At the PBEsol level, Ag at the Σ7 (0001) twist boundary in hexagonal close-packed Ru (one solute atom per 1.33 nm²) (remark: only its sign in r2SCAN was checked against measurements) shows a Rice-Wang change in work of separation per solute atom, solute at its most stable site on either fracture surface (negative if embrittling) of -1.08 eV.

According to PBEsol, P at the Ag Σ11 (113) symmetric tilt GB with [1-10] tilt axis (fcc) (one solute atom per 0.70 nm²) (remark: only its sign in r2SCAN was checked against measurements) has a Rice-Wang change in work of separation per solute atom, solute at its most stable site on either fracture surface (negative if embrittling) of -0.67 eV.

According to PBEsol, interstitial H at the (011) twin boundary in C54 TiSi2 (one solute atom per 1.13 nm², with a the shortest axis and c the longest) (remark: not checked against measurements; the fracture surfaces are metastable; may depend strongly on the coverage) has a Rice-Wang embrittlement energy per solute atom, signed negative for embrittlers and positive for cohesion enhancers, solute not redistributed after cleavage of -0.57 eV.

At the RPBE level, Ge_Cu at the (211) twin boundary in θ-CuAl2 (one solute atom per 0.74 nm²) (remark: not checked against measurements) shows a Rice-Wang change in work of separation per solute atom, solute at its most stable site on either fracture surface (negative if embrittling) of -1.12 eV.

According to PBEsol, Cu solute at the fcc Al Σ5 (001) twist grain boundary (one solute atom per 0.80 nm²) (remark: only its sign in r2SCAN was checked against measurements) has a Rice-Wang change in work of separation per solute atom, solute at its most stable site on either fracture surface (negative if embrittling) of 0.28 eV.

According to PBEsol, interstitial C at the Σ9 (221)[1-10] symmetric tilt grain boundary in fluorite CoSi2 (one solute atom per 1.27 nm²) (remark: not checked against measurements; it's nearly two separate defects in one place; on the faces it's nearly two separate defects) has a Rice-Wang change in work of separation per solute atom, solute at its most stable site on either fracture surface (negative if embrittling) of -1.23 eV.

At the r2SCAN+rVV10 level, substitutional P on a Si site at the tetragonal MoSi2(110)/bilayer-graphene coincidence interface (one solute atom per 0.71 nm², matched at 4:13 surface cells, rotated by 13.9°, graphene strained by 2.1% and 1.8%) (remark: the same calculation in r2SCAN missed its lab check; an idealized interface, with no sites tried inside the graphene) shows a ΔW_sep per solute atom (Rice-Wang), solute on the MoSi2 fracture surface, negative for embrittlement of 0.00 eV and a solute-induced change in the work of separation per unit area, with the solute left on the MoSi2 fracture surface of 0.00 J m-2.

At the PBEsol level, Nb segregated at the Σ5 (310)[001] symmetric tilt grain boundary in fcc Rh (one solute atom per 0.91 nm²) (remark: only its sign in r2SCAN was checked against measurements) shows a Rice-Wang change in work of separation per solute atom, solute at its most stable site on either fracture surface (negative if embrittling) of -0.14 eV.